Simulation summary

Calculations on protonation of adsorbed acac by N₂H₄* to form Hacac* and NH₂NH* on Ru(0001) (Hacac: acetylacetone (enol), acac: acetylacetonate) with rev-vdW-DF2 (remark: not checked against measurements) yield a reaction energy (each species adsorbed separately) of -0.15 eV.
With rev-vdW-DF2, we obtain for the reaction P2* → 2 P* on Mo(110) (remark: not checked against measurements) a reaction energy (each species adsorbed separately) of -1.41 eV.